compound; space group; method; result
rhombohedral NaInSe2 (sodium indium selenide); R-3m; PBEsol; "elastic constant C33 61.08 GPa; elastic constant C44 22.59 GPa; Poisson's ratio (Hill average) 0.251; longitudinal speed of sound in a polycrystal 3.824 km/s; transverse speed of sound in a polycrystal 2.206 km/s; elastic Debye temperature 253.5 K"
Nb2ZrCN2; P3m1; PBEsol; "elastic constant C33 462.3 GPa; elastic constant C44 219.0 GPa; Drude plasma energy (mean over directions) 7.312 eV; Drude plasma energy (in the basal plane) 7.350 eV; Drude plasma energy (along c) 7.236 eV; resistivity times mean free path, ρλ (mean over directions) 7.127 10⁻¹⁶ Ω m²"